DFT results

When RhIrP (F-43m) (spin-orbit: if heavy) is calculated with the Boltzmann equation for a metal (on r²SCAN's electron-phonon coupling, with PBEsol's spin-orbit correction), the intrinsic (phonon-limited) resistivity ρ at room temperature is 4.23 μΩ-cm, the r2SCAN electron-phonon resistivity at room temperature in the lowest-resistivity direction, including any SOC correction is 4.23 μΩ-cm, the maximum-to-minimum directional resistivity ratio from r2SCAN with any spin-orbit coupling correction is 1.00, the electron λ_mfp (300 K, r2SCAN, any SOC correction applied) is 23.1 nm, the Drude relaxation time at room temperature (r2SCAN, with any spin-orbit correction) is 22.8 fs and the line resistivity at 8 nm linewidth and 300 K (square cross-section, r2SCAN with any spin-orbit coupling correction) is 15.6 μΩ-cm.

When the Mn-Co compound MnCo (Pm3̄m) is calculated with phonons alone in PBEsol, with the spins held in order, at 300 K, the intrinsic (phonon-limited) resistivity ρ at room temperature is 7.52 μΩ-cm and the electronic mean free path ℓ (300 K, phonon scattering only) is 21.6 nm.

When zirconium niobium cadmium boride (Zr₂NbCdB₄) (P6̄m2) (spin-orbit: if heavy) is calculated with phonons alone in r²SCAN, at 300 K, the intrinsic (phonon-limited) resistivity ρ at room temperature is 16.89 μΩ-cm and the electron λ_mfp (300 K, r2SCAN, any SOC correction applied) is 9.9 nm.

We ran the Boltzmann equation for a metal (on r²SCAN's electron-phonon coupling, with PBEsol's spin-orbit correction) on lithium platinum germanide (Li₃Pt₄Ge) (R3̄m) (spin-orbit: if heavy) and found that its intrinsic (phonon-limited) resistivity ρ at room temperature is 5.20 μΩ-cm, its r2SCAN electron-phonon resistivity at room temperature in the lowest-resistivity direction, including any SOC correction is 4.74 μΩ-cm, its maximum-to-minimum directional resistivity ratio from r2SCAN with any spin-orbit coupling correction is 1.15, its electron λ_mfp (300 K, r2SCAN, any SOC correction applied) is 37.6 nm, its Drude relaxation time at room temperature (r2SCAN, with any spin-orbit correction) is 35.2 fs and its line resistivity at 8 nm linewidth and 300 K (square cross-section, r2SCAN with any spin-orbit coupling correction) is 25.7 μΩ-cm.

When FeIr (P4/mmm) is calculated with phonons alone in PBEsol, with the spins held in order, at 300 K, the intrinsic (phonon-limited) resistivity ρ at room temperature is 19.06 μΩ-cm and the electronic mean free path ℓ (300 K, phonon scattering only) is 4.2 nm.

When Ca2Mg2Cu6Zn9 (R-3m) (spin-orbit: if heavy) is calculated with phonons alone in r²SCAN, at 300 K, the intrinsic (phonon-limited) resistivity ρ at room temperature is 16.49 μΩ-cm and the electron λ_mfp (300 K, r2SCAN, any SOC correction applied) is 9.5 nm.

We ran phonons alone in PBEsol, with the spins held in order, at 300 K on MgCo2 (Fd-3m) and found that its intrinsic (phonon-limited) resistivity ρ at room temperature is 8.16 μΩ-cm and its electronic mean free path ℓ (300 K, phonon scattering only) is 19.2 nm.

We ran phonons alone in PBEsol, with the spins held in order, at 300 K on the Mn-Bi compound MnBi (P6₃/mmc) (remark: relaxed again to a c axis 7% shorter than its try's) and found that its intrinsic (phonon-limited) resistivity ρ at room temperature is 36.70 μΩ-cm and its electronic mean free path ℓ (300 K, phonon scattering only) is 4.3 nm. As measured, MnBi (low-temperature phase, NiAs type, P63/mmc) has a resistivity of 55 μΩ cm (single crystal, 298 K).

We ran the Boltzmann equation for a metal (on r²SCAN's electron-phonon coupling, with PBEsol's spin-orbit correction) on hafnium niobium mercury boride (Hf₂NbHgB₄) (R3̄m) (spin-orbit: if heavy) and found that its intrinsic (phonon-limited) resistivity ρ at room temperature is 14.78 μΩ-cm, its r2SCAN electron-phonon resistivity at room temperature in the lowest-resistivity direction, including any SOC correction is 11.00 μΩ-cm, its maximum-to-minimum directional resistivity ratio from r2SCAN with any spin-orbit coupling correction is 4.29, its electron λ_mfp (300 K, r2SCAN, any SOC correction applied) is 11.5 nm, its Drude relaxation time at room temperature (r2SCAN, with any spin-orbit correction) is 17.2 fs and its line resistivity at 8 nm linewidth and 300 K (square cross-section, r2SCAN with any spin-orbit coupling correction) is 21.2 μΩ-cm.

We ran phonons alone in r²SCAN, at 300 K on Li2Ca2Cu3Zn12 (R-3m) (spin-orbit: if heavy) and found that its intrinsic (phonon-limited) resistivity ρ at room temperature is 15.72 μΩ-cm and its electron λ_mfp (300 K, r2SCAN, any SOC correction applied) is 9.4 nm.

When the Cu-Zn-Al compound Cu₆ZnAl (Fm3̄m) (spin-orbit: if heavy) is calculated with phonons alone in r²SCAN, at 300 K, the intrinsic (phonon-limited) resistivity ρ at room temperature is 3.94 μΩ-cm and the electron λ_mfp (300 K, r2SCAN, any SOC correction applied) is 20.7 nm.

When Ti5Be2B8 (Amm2) (spin-orbit: if heavy) is calculated with phonons alone in r²SCAN, at 300 K, the intrinsic (phonon-limited) resistivity ρ at room temperature is 9.48 μΩ-cm and the electron λ_mfp (300 K, r2SCAN, any SOC correction applied) is 16.0 nm.

We ran phonons alone in r²SCAN, at 300 K on Heusler Ni₂ZnGe (spin-orbit: if heavy) and found that its intrinsic (phonon-limited) resistivity ρ at room temperature is 15.09 μΩ-cm and its electron λ_mfp (300 K, r2SCAN, any SOC correction applied) is 6.3 nm.

When the Ta-Zn compound TaZn₃ (Pm3̄m) (spin-orbit: if heavy) is calculated with the Boltzmann equation for a metal (on r²SCAN's electron-phonon coupling, with PBEsol's spin-orbit correction), the intrinsic (phonon-limited) resistivity ρ at room temperature is 11.95 μΩ-cm, the r2SCAN electron-phonon resistivity at room temperature in the lowest-resistivity direction, including any SOC correction is 11.95 μΩ-cm, the maximum-to-minimum directional resistivity ratio from r2SCAN with any spin-orbit coupling correction is 1.00, the electron λ_mfp (300 K, r2SCAN, any SOC correction applied) is 14.0 nm, the Drude relaxation time at room temperature (r2SCAN, with any spin-orbit correction) is 18.2 fs and the line resistivity at 8 nm linewidth and 300 K (square cross-section, r2SCAN with any spin-orbit coupling correction) is 33.5 μΩ-cm.

When MgSc2AlZr2N6 (C2/m) (spin-orbit: if heavy) is calculated with phonons alone in r²SCAN, at 300 K, the intrinsic (phonon-limited) resistivity ρ at room temperature is 20.59 μΩ-cm and the electron λ_mfp (300 K, r2SCAN, any SOC correction applied) is 11.1 nm.

When Th2BiTe (P4/mmm) (spin-orbit: if heavy) is calculated with the Boltzmann equation for a metal (on r²SCAN's electron-phonon coupling, with PBEsol's spin-orbit correction), the intrinsic (phonon-limited) resistivity ρ at room temperature is 45.36 μΩ-cm, the r2SCAN electron-phonon resistivity at room temperature in the lowest-resistivity direction, including any SOC correction is 44.60 μΩ-cm, the maximum-to-minimum directional resistivity ratio from r2SCAN with any spin-orbit coupling correction is 1.05, the electron λ_mfp (300 K, r2SCAN, any SOC correction applied) is 4.8 nm, the Drude relaxation time at room temperature (r2SCAN, with any spin-orbit correction) is 8.1 fs and the line resistivity at 8 nm linewidth and 300 K (square cross-section, r2SCAN with any spin-orbit coupling correction) is 58.9 μΩ-cm.